Relaxed structures from a DFT study of randomly placed W atoms on Rh sites in RhAl (Pm-3m); 11.8 per 100 lattice sites, or 24% of the Rh sites

They can include metastable forms, forms that only their symmetry keeps from distorting, and reference structures, such as a clean host or a free molecule. Many lattices were held, and may come from another functional. Learned potentials proposed many of the starting structures, and made any amorphous part.

A periodic cell (106 Al, 81 Rh and 25 W atoms), relaxed in PBEsol with the lattice free:
212
Lattice="-0.002 -12.0111 6.0039 3.0213 -6.0157 -12.0293 15.1178 3.0092 3.0096" pbc="T T T"
Al 4.566 -7.505 -10.557
W 3.075 -9.088 -9.102
Rh 3.029 -5.968 -9.117
Rh 6.073 -6.014 -9.112
Rh 9.085 -6.025 -9.067
Rh 6.088 -9.043 -9.046
Rh 12.005 -5.972 -8.995
Al 4.474 -7.524 -7.722
Al 7.566 -4.63 -7.686
Al 7.657 -7.525 -7.638
Al 4.561 -4.46 -7.646
Al 4.533 -13.529 -7.542
Al 4.591 -10.539 -7.545
Al 7.582 -10.496 -7.498
Al 10.588 -10.506 -7.484
Al 10.518 -7.522 -7.524
Al 13.491 -7.388 -7.512
Al 10.492 -4.5 -7.513
Al 13.597 -4.511 -7.484
Al 16.618 -4.513 -7.51
W 15.089 -9.094 -6.263
Rh 3.027 -15.045 -6.073
Rh 6.018 -15.019 -6.061
W 6.329 -2.997 -6.072
W 3.027 -11.978 -5.992
Rh 6.053 -11.966 -6.027
Rh 9.129 -12.025 -6.021
W 12.282 -12.045 -5.962
Rh 3.049 -9.033 -6
Rh 9.086 -8.985 -6.001
Rh 12.049 -8.966 -6.004
W 6.05 -8.782 -6.023
W 5.938 -6.201 -6.033
Rh 9.046 -6.009 -5.996
Rh 11.974 -6.013 -6.046
Rh 15.088 -6.014 -6.025
Rh 3.101 -2.954 -5.998
W 8.789 -3.008 -6.008
Rh 12 -2.986 -6.034
W 3.242 -5.982 -5.857
W 15.117 -2.99 -5.799
Al 4.542 -16.512 -4.581
Al 7.557 -16.505 -4.57
Al 4.589 -13.491 -4.554
Al 7.522 -13.507 -4.557
Al 7.562 -10.47 -4.554
Al 13.369 -4.589 -4.634
Al 16.875 -4.563 -4.584
Al 10.647 -13.575 -4.485
Al 4.533 -10.473 -4.473
Al 16.741 -10.454 -4.548
Al 10.604 -10.444 -4.511
Al 10.544 -7.493 -4.499
Al 13.561 -7.464 -4.54
Al 16.602 -7.497 -4.541
Al 10.531 -4.505 -4.496
Al 4.778 -4.371 -4.504
Al 10.557 -1.491 -4.507
Al 13.483 -1.411 -4.546
Al 16.753 -1.393 -4.502
Al 13.52 -13.738 -4.405
Al 13.445 -10.296 -4.37
Al 7.65 -7.528 -4.394
Al 7.544 -4.623 -4.359
Al 4.491 -7.652 -4.297
W 15.093 -12.011 -3.27
W 15.106 -3.194 -3.256
W 3.019 -14.956 -3.101
Rh 6.061 -14.992 -3.062
W 9.092 -11.964 -3.082
W 3.026 -5.744 -3.106
Rh 12.07 -15.096 -2.952
Rh 9.07 -15.027 -3.034
Rh 15.121 -15.05 -2.971
Rh 3.005 -11.963 -2.993
Rh 6.017 -11.963 -3.043
Rh 12.095 -12.016 -2.966
Rh 6.072 -9.05 -2.953
Rh 15.071 -8.917 -3.006
Rh 12.023 -6.002 -2.995
W 15.082 -5.782 -3.044
W 3.016 -3.231 -3.013
Rh 6.082 -2.96 -2.96
Rh 9.079 -3.029 -3.007
Rh 12.072 -3.006 -3.015
Rh 2.999 -9.03 -2.895
Rh 9.1 -8.981 -2.948
Rh 12.038 -8.908 -2.937
Rh 6.052 -6.07 -2.949
Rh 9.077 -6.009 -2.935
Al 7.552 -13.375 -1.662
Al 16.611 -13.503 -1.573
Al 10.477 -1.516 -1.609
Al 13.692 -1.509 -1.626
Al 16.477 -1.428 -1.65
Al 4.534 -13.469 -1.545
Al 10.553 -13.504 -1.529
Al 13.579 -13.51 -1.507
Al 1.5 -10.556 -1.495
Al 4.53 -10.538 -1.484
Al 7.564 -10.52 -1.481
Al 10.591 -10.5 -1.494
Al 13.586 -10.489 -1.526
Al 16.545 -10.454 -1.539
Al 1.512 -7.511 -1.5
Al 4.542 -7.53 -1.46
Al 7.563 -7.528 -1.463
Al 13.597 -7.455 -1.488
Al 16.597 -7.446 -1.474
Al 7.573 -4.517 -1.468
Al 10.58 -4.484 -1.477
Al 1.513 -1.519 -1.527
Al 4.494 -1.512 -1.458
Al 7.609 -1.494 -1.457
Al 10.565 -7.484 -1.449
Al 16.684 -4.571 -1.417
Al 1.424 -4.513 -1.4
Al 4.641 -4.543 -1.391
Al 13.523 -4.496 -1.418
Rh 15.078 -11.976 -0.065
Rh 3.001 -12.01 0.006
Rh 6.015 -12.017 -0.025
Rh 9.084 -12.001 0.016
Rh 12.056 -11.984 -0.007
Rh 3.024 -9.042 0.02
Rh 6.049 -9.042 -0.012
Rh 9.071 -9.015 0.019
Rh 12.082 -8.995 0.001
Rh 15.071 -8.984 0.016
Rh 3.025 -6.067 -0.005
Rh 6.073 -6.075 0.016
Rh 9.091 -6.031 0.016
Rh 12.076 -5.997 0.023
Rh 3.005 -3.003 0.009
W 6.076 -3.003 0.044
Rh 9.104 -3.016 0.006
Rh 15.137 -3.02 -0.003
W 12.089 -0.273 0.026
Rh 2.986 0.006 -0.013
Rh 6.052 0.015 -0.003
Rh 9.097 0.014 0.026
Rh 15.113 0.016 -0.005
Rh 15.098 -6.023 0.051
W 12.094 -2.765 0.075
Al 1.501 -13.543 1.461
Al 4.556 -13.496 1.496
Al 1.513 -10.554 1.497
Al 4.515 -10.507 1.502
Al 7.549 -10.507 1.496
Al 10.587 -10.517 1.485
Al 13.588 -10.505 1.458
Al 16.628 -10.489 1.484
Al 7.564 -7.565 1.503
Al 1.532 -7.539 1.514
Al 4.535 -7.549 1.508
Al 10.599 -7.523 1.507
Al 13.6 -7.51 1.511
Al 1.575 -4.557 1.473
Al 4.498 -4.531 1.498
Al 7.623 -4.53 1.497
Al 10.568 -4.508 1.525
Al 13.634 -4.515 1.529
Al 4.523 -1.491 1.482
Al 7.569 -1.469 1.488
Al 10.588 1.476 1.536
Al 13.6 1.477 1.511
Al 7.57 -13.389 1.617
Al 13.759 -1.488 1.645
Al 10.433 -1.478 1.662
Rh 15.066 -11.97 2.937
Rh 2.975 -12.048 2.995
Rh 9.094 -11.971 3.016
Rh 12.065 -11.985 2.986
Rh 9.126 -9.05 2.971
Rh 2.99 -9.025 2.987
Rh 6.044 -9.013 2.991
Rh 12.122 -9.03 2.985
Rh 15.106 -9.031 2.998
Rh 9.084 -6.068 2.955
Rh 12.121 -6.052 2.997
Rh 15.156 -6.059 2.995
Rh 0.024 -6.044 2.971
Rh 3.021 -6.035 2.984
W 6.063 -6.012 3.01
Rh 15.165 -3.06 3.028
Rh 6.077 -3.014 2.988
Rh 9.003 -2.973 3.017
Rh 12.077 0.038 3.013
Rh 15.159 0.053 3
Rh 15.128 2.973 2.964
W 6.019 -11.974 3.06
W 12.094 -3.003 3.207
Al 10.609 -7.6 4.438
Al 10.408 -4.542 4.373
Al 1.496 -10.529 4.489
Al 4.461 -10.493 4.507
Al 7.612 -10.499 4.517
Al 10.608 -10.525 4.513
Al 13.598 -10.546 4.504
Al 4.473 -7.485 4.487
Al 7.658 -7.527 4.477
Al 13.593 -7.53 4.516
Al 13.738 -4.636 4.489
Al 13.667 -1.423 4.474
Rh 9.12 -9.061 6.002
Rh 12.119 -9.054 5.999
W 6.052 -8.963 5.959
Rh 15.111 -9.043 5.977
Rh 15.142 -6.073 5.971
W 11.873 -5.942 6.208
Al 7.547 -10.494 7.482
Al 13.687 -7.598 7.483

A periodic cell (106 Al, 81 Rh and 25 W atoms), relaxed in PBEsol with the lattice free:
212
Lattice="-2.9958 12.0238 6.0549 2.9979 -6.0064 12.0999 15.0096 3.0133 0.0002" pbc="T T T"
Al 13.449 4.398 1.377
Al 1.524 1.48 1.507
Al 4.51 1.477 1.512
Al 7.536 1.471 1.487
Al 10.503 1.499 1.53
Al 7.497 4.485 1.521
Al 10.482 4.465 1.517
Rh 3.007 -0.018 2.986
Rh 6.023 -0.014 2.984
W -0.255 2.942 3.028
Rh 6.061 2.935 2.984
Rh 2.971 2.986 3.014
Rh 8.989 2.993 3.022
Rh 11.96 2.999 2.993
Rh 14.997 3.017 2.999
Rh 6.04 6.039 2.998
Rh 8.981 5.958 3.039
W 12.236 6.11 2.993
Rh -0.025 5.998 3.055
W 2.998 6.005 3.291
Al 1.389 -1.476 4.417
Al 4.499 1.384 4.416
Al 4.7 4.474 4.367
Al 10.643 10.547 4.369
Al 7.504 1.498 4.544
Al 10.459 1.481 4.52
Al 13.52 1.515 4.518
Al 1.341 4.388 4.538
Al 10.491 4.514 4.536
Al -1.498 7.541 4.523
Al 7.525 7.524 4.518
Al 4.614 7.641 4.534
Al 1.502 1.465 4.554
Al 13.475 4.413 4.641
Al 7.493 4.5 4.56
Al 10.485 7.523 4.552
Al 1.397 7.638 4.552
Al 13.533 7.619 4.699
W 3.019 5.932 5.8
Rh 6.06 -0.022 6.005
Rh 9.005 -0.015 6.016
Rh 12.014 -0.021 6.029
Rh 14.968 -0.017 6.035
W 11.959 2.93 6.037
Rh 8.924 2.996 6.024
Rh 15.005 2.99 6.035
Rh 8.985 6.048 6.027
Rh 11.974 6.042 6.015
Rh 12.013 9.085 6.029
W 8.998 9.329 6.027
W 6.053 11.754 6.045
W 9.006 11.789 6.037
Rh 3.019 12.034 6.046
Rh 12.023 12.024 6.039
W 3.015 -0.254 6.082
Rh 0.005 2.979 6.081
W 5.764 2.96 6.088
W 3.24 3.062 6.065
Rh 0.007 6.081 6.095
Rh 6.022 6.054 6.055
Rh 3 9.022 6.059
Rh -0.006 9.054 6.056
W 6.055 9.294 6.054
Rh 0.051 12.027 6.051
Al 7.557 -1.535 7.543
Al 10.498 -1.492 7.527
Al 10.493 4.439 7.498
Al 13.457 4.425 7.51
Al 1.505 7.542 7.544
Al 4.524 7.541 7.537
Al 10.548 7.63 7.473
Al 13.482 7.617 7.497
Al 1.504 10.521 7.536
Al 4.802 -1.521 7.566
Al 1.467 1.488 7.583
Al 7.511 1.5 7.575
Al 10.466 1.499 7.596
Al 13.456 1.49 7.618
Al 16.207 1.495 7.569
Al 1.455 4.518 7.595
Al 7.525 4.525 7.568
Al -1.492 7.545 7.567
Al 7.55 7.545 7.564
Al -1.498 10.516 7.554
Al 10.508 13.528 7.565
Al 4.525 1.368 7.707
Al 4.559 4.638 7.703
Al 4.403 10.508 7.665
Al 10.637 10.542 7.694
Al 7.53 10.537 7.866
Rh 8.978 -3.056 9.086
Rh 6.044 -3.045 9.115
W 3.009 -2.759 9.079
W 2.971 -0.324 9.073
Rh 6.054 -0.054 9.133
W 8.994 -0.027 9.098
Rh 12.001 0.003 9.104
Rh 14.967 -0.018 9.115
Rh 2.961 3.021 9.072
Rh 6.027 3.026 9.086
Rh 8.982 3.028 9.104
Rh 11.995 2.984 9.129
W 9.236 6.049 9.079
W 14.768 6.02 9.093
Rh 0.021 6.065 9.093
Rh 2.997 6.092 9.058
Rh 6.068 6.094 9.087
W 11.997 6.06 9.092
Rh 0.008 9.027 9.052
Rh 3.01 9.002 9.07
Rh 5.991 9.007 9.111
Rh 9.043 9.043 9.116
Rh 12.056 9.085 9.13
Rh 5.986 12.045 9.106
Rh 12.02 12.046 9.09
Rh 9.044 12.06 9.11
Rh 14.988 3.016 9.179
Al 4.531 1.395 10.464
Al 4.521 4.658 10.462
Al 1.628 10.515 10.466
Al 4.542 -4.495 10.578
Al 7.532 -1.541 10.64
Al 10.472 -1.537 10.635
Al 13.481 -1.517 10.603
Al 16.484 -1.49 10.581
Al 1.496 1.537 10.586
Al 7.504 1.516 10.611
Al 10.479 1.515 10.599
Al 13.446 1.484 10.599
Al 1.491 4.544 10.57
Al 7.523 4.532 10.578
Al 4.518 7.517 10.595
Al 7.551 7.537 10.606
Al 1.497 7.55 10.592
Al 4.535 10.52 10.594
Al 7.52 10.531 10.626
Al 10.503 10.535 10.61
Al 13.526 10.573 10.593
Al 4.652 -1.513 10.735
Al 16.364 1.455 10.732
Al 10.508 4.441 10.667
Al 13.424 4.481 10.703
Al 10.537 7.626 10.694
Al 13.512 7.624 10.698
Rh 3.024 0.056 12.036
Rh 14.954 -3.057 12.069
Rh 3.086 -3.032 12.07
Rh 6.067 -3.02 12.138
Rh 9.005 -3.031 12.141
Rh 11.986 -3.037 12.137
Rh 8.999 -0.014 12.149
Rh 11.938 -0.044 12.102
Rh 14.909 -0.033 12.111
W 5.758 3.019 12.11
Rh 8.962 3.003 12.133
Rh 11.961 2.982 12.129
W 3.276 3.052 12.075
Rh 6.016 6.046 12.102
Rh 8.989 6.025 12.119
Rh 0.018 6.087 12.106
Rh 2.994 6.051 12.092
Rh 15.054 6.061 12.118
Rh 3.06 8.998 12.071
Rh 6.015 9.005 12.074
Rh 9.001 9.043 12.096
Rh 12.024 9.085 12.14
W 0.006 9.285 12.116
Rh 6.043 -0.005 12.188
Rh 11.976 6.087 12.156
W 14.966 3.039 12.347
Al 16.71 1.502 13.413
Al 4.495 -1.512 13.628
Al 7.526 -1.521 13.638
Al 13.337 1.364 13.567
Al 7.5 1.499 13.638
Al 10.485 1.491 13.6
Al 1.628 1.621 13.612
Al 7.486 4.531 13.602
Al 10.492 4.535 13.571
Al 1.513 4.572 13.596
Al 13.405 4.656 13.615
Al 4.516 7.538 13.61
Al 7.491 7.525 13.598
Al 10.494 7.545 13.617
Al 1.535 7.551 13.616
Al 13.544 7.578 13.605
Al 10.49 10.554 13.625
Al 13.506 10.566 13.631
Al 4.477 1.398 13.74
Al 4.501 4.657 13.724
W 15.031 2.902 14.842
Rh 5.986 3.02 15.106
Rh 9.011 3.008 15.067
Rh 12.021 2.974 15.086
Rh 2.99 3.086 15.144
Rh 5.985 6.039 15.129
Rh 8.966 6.008 15.082
Rh 0.021 6.055 15.082
Rh 3.009 6.055 15.144
Rh 12.028 6.099 15.1
Rh 15.053 6.06 15.088
W 8.984 9.028 15.132
Rh 12.035 9.052 15.113
Al 10.521 4.531 16.319
Al 7.388 4.514 16.513
Al 1.512 4.524 16.621
Al 10.501 7.517 16.614
Al 13.521 7.526 16.594
Al 4.51 4.537 16.662
Al 4.533 7.51 16.664
Al 7.501 7.498 16.66
W 0.016 5.997 18.107

A periodic cell (106 Al, 81 Rh and 25 W atoms), relaxed in PBEsol with the lattice free:
212
Lattice="-0.0005 -6.0504 11.9977 -9.035 9.0726 5.9977 -12.0312 -9.0617 -2.992" pbc="T T T"
Al -10.425 -7.688 -1.521
Al -13.518 -7.795 -1.362
W -12.015 -6.026 -0.238
Rh -15.058 -5.952 -0.061
Rh -11.995 -9.159 0.002
Rh -8.987 -6.061 -0.031
Rh -9.002 -3.025 -0.025
Rh -6.049 -3.045 0.02
Al -10.466 -7.695 1.3
Al -13.603 -7.436 1.317
Al -10.533 -4.413 1.374
Al -7.542 -4.561 1.497
Al -4.537 -4.565 1.485
Al -16.522 -4.532 1.522
Al -13.523 -4.507 1.498
Al -13.512 -1.506 1.492
Al -10.507 -1.519 1.507
Al -4.57 -1.506 1.473
Al -1.519 -1.524 1.463
Al -7.498 -1.597 1.591
Al -4.651 1.516 1.591
Rh -12.044 -12.038 2.997
Rh -9.045 -9.089 3.003
W -12.265 -8.954 2.986
W -11.816 -6.146 2.978
W -9.32 -6.066 2.984
Rh -15.006 -5.988 3.014
Rh -6.085 -6.044 3.014
Rh -18.055 -3.054 3.008
Rh -6.009 -3.06 3.007
Rh -15.041 -3.042 2.984
Rh -12.029 -3.021 2.971
Rh -9.008 -3.045 2.988
Rh -3.069 -3.038 2.969
Rh -9.015 -0.056 2.995
Rh -3.062 -0.093 2.969
Rh -18.069 -0.038 2.976
W -15.057 -0.004 2.978
Rh -11.999 0.001 2.982
Rh -6.037 -0.029 3.026
W -9.294 3.06 3.036
Rh -6.041 3.074 3.03
Al -1.532 -1.617 4.39
Al -7.653 1.523 4.407
Al -4.368 1.546 4.362
Al -10.554 -10.561 4.5
Al -7.549 -7.568 4.507
Al -4.544 -4.556 4.498
Al -16.525 -4.527 4.509
Al -13.53 -4.508 4.506
Al -7.545 -4.539 4.512
Al -16.528 -1.552 4.478
Al -19.539 -1.513 4.493
Al -13.539 -1.503 4.497
Al -10.515 -1.526 4.495
Al -7.509 -1.536 4.501
Al -4.522 -1.505 4.507
Al -13.613 1.42 4.538
Al -16.553 1.514 4.493
Al -7.544 4.544 4.526
Al -13.656 4.58 4.514
Al -13.518 -10.643 4.594
Al -10.505 -4.43 4.612
Al -10.43 1.298 4.627
Al -10.427 4.754 4.638
Al -10.498 -7.674 4.676
Al -13.567 -7.422 4.69
W -12.017 3.032 5.796
Rh -12.012 -12.071 6.019
Rh -9.014 -9.11 6.039
Rh -12.011 -6.055 6.039
Rh -9 -6.073 6
Rh -6.045 -6.038 6.017
Rh -18.045 -3.003 5.997
Rh -15.079 -3.011 6.003
W -12.043 -2.988 6.042
Rh -8.954 -3.004 5.992
Rh -6.003 -2.998 5.988
Rh -3.063 -3.002 6.008
Rh -18.011 -0.076 5.969
Rh -15.103 -0.011 6.038
Rh -12.037 0.011 6.014
Rh -8.936 -0.049 6.016
W -2.772 0.051 5.997
W -5.976 0.28 6.023
W -5.998 2.758 6.013
Rh -15.081 3.02 6.025
Rh -12.044 6.081 6.024
Rh -8.981 6.105 6.043
Rh -12.028 -9.081 6.05
Rh -15.017 -9.045 6.072
Rh -15.027 -5.96 6.066
Rh -9.001 3.057 6.067
Al -10.512 -1.42 7.446
Al -10.552 -10.615 7.502
Al -13.542 -10.543 7.515
Al -7.532 -7.56 7.492
Al -4.544 -7.558 7.505
Al -16.548 -7.529 7.534
Al -13.503 -7.537 7.546
Al -10.515 -7.548 7.525
Al -10.531 -4.585 7.496
Al -16.566 -4.479 7.523
Al -7.522 -4.526 7.493
Al -4.533 -4.536 7.502
Al -1.612 -4.468 7.462
Al -19.569 -1.522 7.507
Al -16.543 -1.512 7.523
Al -13.621 -1.509 7.52
Al -7.481 -1.46 7.518
Al -4.479 -1.464 7.508
Al -16.58 1.497 7.498
Al -13.598 1.529 7.472
Al -10.497 1.527 7.503
Al -10.534 4.538 7.522
Al -7.523 4.517 7.538
Al -13.506 -4.488 7.558
Al -7.633 1.538 7.675
Al -4.359 1.567 7.663
Rh -9.033 -9.141 8.934
W -9.106 -2.947 8.935
Rh -6.001 -2.949 8.939
Rh -9.052 -12.124 8.979
Rh -15.066 -9.061 9.004
Rh -12.013 -9.068 8.992
Rh -6.023 -9.108 8.968
Rh -11.996 -6.067 9.025
Rh -9.028 -6.06 8.967
Rh -3.03 -6.093 8.971
Rh -18.04 -6.024 9.016
W -15.032 -6.008 9.024
Rh -18.059 -2.959 9.001
Rh -15.08 -2.993 9.011
Rh -12.013 -3.005 9.04
Rh -3.008 -2.97 8.988
Rh -15.102 0.033 9.004
W -12.083 0.01 8.986
Rh -9.034 0.022 9.04
Rh -5.969 0.001 9.031
Rh -12.087 3.038 8.967
Rh -5.988 3.061 9.026
Rh -9.035 6.05 8.971
W -12.139 -12.122 9.218
W -6.045 -6.063 9.203
W -9.072 3.06 9.273
Al -1.418 -4.599 10.306
Al -7.598 -7.782 10.37
Al -4.551 -4.353 10.362
Al -7.599 -4.291 10.404
Al -7.512 -10.647 10.476
Al -10.425 -10.501 10.474
Al -13.62 -10.388 10.526
Al -4.456 -7.688 10.473
Al -10.502 -7.567 10.457
Al -16.547 -7.544 10.526
Al -13.534 -7.53 10.516
Al -16.598 -4.529 10.518
Al -13.456 -4.517 10.504
Al -10.508 -4.527 10.504
Al -19.483 -4.424 10.46
Al -16.556 -1.484 10.503
Al -13.559 -1.518 10.504
Al -7.536 -1.481 10.502
Al -4.502 -1.51 10.522
Al -13.602 1.534 10.5
Al -7.433 1.462 10.524
Al -10.674 4.623 10.529
Al -7.447 4.624 10.532
Al -10.557 -1.479 10.562
Al -10.648 1.444 10.559
W -6.192 -6.024 11.801
W -8.767 -6.089 11.949
W -3.091 -5.844 11.932
Rh -15.068 -9.043 12.025
Rh -12.036 -9.012 11.974
Rh -18.065 -6.055 12.004
Rh -15.039 -6.054 12.001
Rh -11.958 -6.073 11.976
W -2.888 -3.266 12.031
W -15.042 -3.055 12.002
Rh -18.09 -3.001 11.997
Rh -9.036 -2.99 12.02
Rh -6.02 -2.979 12.03
Rh -15.083 0.029 12.006
Rh -12.115 -0.001 12.038
Rh -9.006 0.01 12.01
Rh -6.001 -0.027 12.005
Rh -12.126 3.042 11.998
W -9.046 3.035 12.005
Rh -12.016 -3.042 12.061
Al -10.487 -4.64 13.413
Al -10.534 -1.412 13.405
Al -16.562 -7.568 13.487
Al -19.56 -4.558 13.48
Al -13.484 -4.573 13.494
Al -16.604 -4.542 13.49
Al -16.547 -1.553 13.505
Al -13.548 -1.533 13.507
Al -7.553 -1.508 13.51
Al -4.529 -1.497 13.488
Al -10.649 1.442 13.476
Al -7.418 1.426 13.466
Al -7.547 -4.435 13.576
W -9.005 3.008 14.718
Rh -15.038 -3.023 15.006
Rh -12.059 -0.057 14.993
Rh -9.001 0.012 15.007
Rh -5.997 -0.015 15.009
W -11.829 -3.028 15.212
Al -10.525 1.529 16.446
Al -7.523 1.507 16.473
Rh -9.031 2.998 17.95
